Compound  Case  Functional  Remark  Scatter (1σ) of the initial-state O 1s binding-energy shift (among 13 sites, each averaged over the O within 4 Å of the defect, relative to the same atoms without it) [eV]
amorphous InZnO_x (In/Zn = 5/1)  O vacancy holding one H (charge -1; with two electrons trapped on metals)  r²SCAN  not checked against measurements; a learned potential made the glass; with the core hole its sign may differ; most sites may ionize in a larger cell; some sites aren't minima in HSE06; most sites are probably less stable than at charge +1  0.06